Computed values

With WC, we obtain for the (100) surface of Mo2AsP in Pmn21 (6.5 Å film) a work function of 4.26 eV.

With RPBE, we obtain for a (010) slab of ZrNb$_{3}$ in Cmmm, orthorhombic (9.6 Å film) a work function of 3.66 eV.

Calculations on a (010) slab of In$_{2}$Sn in C2/m, monoclinic (6.7 Å film) with PBE yield a work function of 3.97 eV.

Calculations on a (11$\bar{2}$0)-cut slab of TaSiC$_{2}$ (about 10 Å thick (on the ordered crystal's own axes), with Nb for the outermost Ta) with r²SCAN+SOC yield a work function of 3.90 eV.

With PBE, we obtain for a (11$\bar{2}$0) slab of MnVN$_{2}$ in R$\bar{3}$m, rhombohedral (5.8 Å film) a work function of 4.26 eV.

With PBEsol, we obtain for a (110) slab of LiRhAl$_{2}$ in Fm$\bar{3}$m, cubic (10.6 Å film) a work function of 4.35 eV.

With rVV10, we obtain for a (001) slab of NiSi in Pmmn, orthorhombic (18.7 Å film) a work function of 4.66 eV. Measurements on NiSi (Pnma) find a work function of 4.82 eV.

With PBE+D3(BJ), we obtain for an isolated sheet of ZrSnS$_{2}$Se$_{2}$ in Pm, monoclinic (3 layers) (remark: doubtful) a work function of 6.01 eV.

With PBE, we obtain for a (001) slab of MnFe$_{2}$ in Fmmm, orthorhombic (17.8 Å film) a work function of 4.58 eV.

With PW91, we obtain for a (11$\bar{2}$0) slab of NbGeCSi in P3m1, trigonal (5.5 Å film) a work function of 3.94 eV.

Calculations on a (10$\bar{1}$1) slab of Ta$_{2}$NbC$_{3}$ in P$\bar{6}$2m, hexagonal (7.5 Å film) with optB88-vdW yield a work function of 5.05 eV.

With PBEsol, we obtain for the (010) surface of FeB4 in Pnnm (5.3 Å film) a work function of 5.95 eV.

With PBE, we obtain for a (11$\bar{2}$0) slab of LiYGa$_{4}$ in P$\bar{6}$m2, hexagonal (4.4 Å film) a work function of 4.03 eV.

Calculations on a (100) slab of Hf$_{3}$Ge$_{2}$ in P4/mbm, tetragonal (10.6 Å film) with PBE yield a work function of 3.94 eV.

With PBEsol, we obtain for the (010) surface of Pt2GeSi in P21/m (5.5 Å film) a work function of 4.83 eV.

Calculations on a (10$\bar{1}$0) slab of β-Sn$_{3}$N$_{4}$ in P6$_{3}$/m, hexagonal (7.6 Å film) with r2SCAN yield a work function of 6.04 eV.

With PBE+D3(BJ), we obtain for an isolated sheet of HfSnS$_{2}$Se$_{2}$ in Pm, monoclinic (1 layer) (remark: doubtful) a work function of 5.82 eV.

With HSE06, we obtain for the (100) surface of TaNbN2 in Imm2 (7.2 Å film) a work function of 4.83 eV.

With PBEsol, we obtain for a (010) slab of FeB-type YNi (6.1 Å film) a work function of 3.55 eV.

Calculations on a (010) slab of TaWMo$_{2}$ in Cmm2, orthorhombic (9.1 Å film) with r²SCAN+SOC yield a work function of 4.72 eV.

With PBE, we obtain for a (11$\bar{2}$0)-cut slab of Sc$_{2}$Al (about 7 Å thick) a work function of 3.80 eV.

With rev-vdW-DF2, we obtain for a (110) slab of B1 YSb (10.8 Å film) a work function of 4.23 eV.

Calculations on a (11$\bar{2}$0) slab of Ni$_{2}$AuIn$_{2}$ in P3m1, trigonal (4.3 Å film) with PBE yield a work function of 4.17 eV.

Calculations on a (100) slab of PdNiAlBi in Pmn2$_{1}$, orthorhombic (12.5 Å film) with PBE yield a work function of 4.37 eV.